Calculated properties

compound, symmetry, functional, tunnel diode peak current density JP [log₁₀ of A/cm²], zero-bias specific tunnel resistance [log₁₀ of Ω cm²], tunnel current density J_tun at a reverse voltage of 0.3 V [log₁₀ of A/cm²]
KMg2BiSe, P21/m, "Kwant, on bands from HSE06 with spin-orbit coupling", 1.7, -3.4, 3.9